At the DFT (r2SCAN) level, a neutral In-on-Pt antisite defect in BaPt4In (space group F-43m) (periodic cell with 24 atoms) shows a DOS near E_F (about ±0.4 eV) of 0.321 states/eV per atom.
At the DFT-PBEsol level, the (010) surface plane of ordered In0.4Al0.6As (space group Cm) (8.3 Å thick) shows an E_vac − E_CBM of 4.14 eV.